Computed values

With HSE06 on r2SCAN geometries, we obtain for a Zn atom (bonded to 4 O at 1.89 to 2.06 Å) in low-density a-InGaZnO4 (ρ = 4.75 g/cm³) (defect-free, melt-quenched sample 3) (remark: such values missed their lab check; a learned potential made the glass) a quadrupole coupling C_Q of ⁶⁷Zn of 27.7 MHz.